- beta-TiCu3(100): r2SCAN surface energy 1.94 J/m^2
- SrCu2CdSn (space group Cm), no spin: r2SCAN mean atomic volume 22.3 Å³/atom
- Rh6CuGa5 (space group Cmmm, No. 65): r2SCAN mean atomic volume 13.3 Å³/atom
- Sc2NCl (space group R-3m, No. 166): r2SCAN enthalpy of formation -1.84 eV atom⁻¹